Within LAK on r²SCAN geometries, a Ga atom (bonded to 4 O at 1.84 to 1.88 Å) (the higher in coupling of 2 such) in amorphous In-Ga oxide (In:Ga = 1:5) (defect-free, quenched sample 6) (remark: such values missed their lab check; a learned potential made the glass) is found to have a quadrupole coupling C_Q of ⁷¹Ga of 19.2 MHz.

Within LAK on r²SCAN geometries, a Ga atom (bonded to 4 O at 1.83 to 1.93 Å) in amorphous 2:3:1 indium-gallium-zinc oxide (pristine, quenched model 3) (remark: such values missed their lab check; a learned potential made the glass; the sign means little, as η is near 1) is found to have a quadrupole coupling C_Q of ⁷¹Ga of 17.5 MHz.

Within LAK on r²SCAN geometries, a Ga atom (bonded to 4 O at 1.82 to 1.88 Å) (the lower in coupling of 2 such) in a-InGaO (In:Ga = 1:2) (pristine, quenched model 5) (remark: such values missed their lab check; a learned potential made the glass) is found to have a quadrupole coupling C_Q of ⁷¹Ga of -13.6 MHz.

Within HSE06 on r²SCAN geometries, a Ga atom (bonded to 4 O; 3.81 Å from the defect) at interstitial H (charge -1; as H on metal; nearest metals Ga at 1.5 Å, Zn at 2.1 Å, Ga at 2.5 Å, Ga at 2.8 Å and Ga at 2.9 Å) in amorphous Ga-Zn oxide (Ga:Zn = 5:1) (remark: such values missed their lab check; a learned potential made the glass; usually not the lowest form at this charge; the sign means little, as η is near 1) is found to have a quadrupole coupling C_Q of ⁷¹Ga of 21.1 MHz.

Within LAK on r²SCAN geometries, a Ga atom (bonded to 4 O at 1.83 to 1.87 Å) (the highest in coupling of 3 such) in a-GaZnO (Ga:Zn = 2:1) (pristine, quenched model 4) (remark: such values missed their lab check; a learned potential made the glass) is found to have a quadrupole coupling C_Q of ⁷¹Ga of 14.7 MHz.

A Ga atom (neighbours O at 1.82, 1.86, 1.87 and 1.91 Å; nearest metal In at 3.16 Å; 2.28 Å from the defect) at an O vacancy (charge +2; the missing O was bonded to 2 Ga and 1 Zn; nearest metals Zn at 2.0 Å, Ga at 2.3 Å, Ga at 2.6 Å, In at 3.0 Å and Ga at 3.7 Å) in amorphous 1:4:1 indium-gallium-zinc oxide was studied in r2SCAN (remark: such values missed their lab check; a learned potential made the glass; includes a lasting rearrangement of the glass), where its quadrupole coupling C_Q of ⁷¹Ga equals 10.9 MHz and its field-gradient asymmetry η equals 0.26.

Within LAK on r²SCAN geometries, a Ga atom (bonded to 4 O; 2.52 Å from the defect) at interstitial H (charge -1; as a hydroxyl; nearest metals Ga at 2.5 Å, In at 2.6 Å, Zn at 2.6 Å, Zn at 3.0 Å and In at 3.1 Å) in amorphous 3:2:1 indium-gallium-zinc oxide (remark: such values missed their lab check; a learned potential made the glass; it may ionize in a larger cell; metals trap two of the electrons, and in HSE06 such forms are almost never as stable as charge +1; includes a lasting rearrangement of the glass; the sign means little, as η is near 1) is found to have a quadrupole coupling C_Q of ⁷¹Ga of 26.9 MHz.

Within LAK on r²SCAN geometries, a Ga atom (with a share of the trapped electrons; neighbours O at 1.87, 1.94 and 1.98 Å; nearest metal Ga at 2.43 Å; 1.41 Å from the defect) at an O vacancy (charge 0; the missing O was bonded to 3 Ga; nearest metals Ga at 1.4 Å, Ga at 1.6 Å, Ga at 2.3 Å, Ga at 3.1 Å and Ga at 3.6 Å) in Ga2O3 in the amorphous state (remark: such values missed their lab check; a learned potential made the glass; the sign means little, as η is near 1) is found to have a quadrupole coupling C_Q of ⁷¹Ga of 18.8 MHz and a field-gradient asymmetry η of 0.92.

Within LAK on r²SCAN geometries, a Ga atom (bonded to 4 O at 1.77 to 1.91 Å) in a-GaZnO (Ga:Zn = 1:2) (pristine, quenched model 5) (remark: such values missed their lab check; a learned potential made the glass) is found to have a quadrupole coupling C_Q of ⁷¹Ga of -21.1 MHz.

Within r2SCAN, a Ga atom (bonded to 4 O; 3.46 Å from the defect) at interstitial H (charge +1; as a hydroxyl; nearest metals Ga at 2.3 Å, Zn at 2.4 Å, Zn at 2.5 Å, Ga at 2.7 Å and Ga at 2.8 Å) in a-GaZnO (Ga:Zn = 1:1) (remark: such values missed their lab check; a learned potential made the glass) is found to have a quadrupole coupling C_Q of ⁷¹Ga of 36.1 MHz and a field-gradient asymmetry η of 0.11.